Simulation summary

## Nb4C3 (niobium carbide) (#166), (11-20) surface plane, 7.8 Å thin film
DFT-PBEsol results
surface energy: 3.50 J/m²

## rutile vanadium dioxide(100) slab (#136), 11.3 Å thin film
DFT-PBEsol results
surface energy: 0.70 J/m²

## NiWO4 (P2/c), (001) surface, 9.8 Å film
DFT-r2SCAN results
remark: doubtful: it includes the strain energy of another functional's geometry
surface energy: 1.38 J/m²

## Ga4PAsSb2(010) slab (#8), 8.3 Å thin film
PET-OMat-S (machine-learned potential) results
surface energy: 0.47 J/m²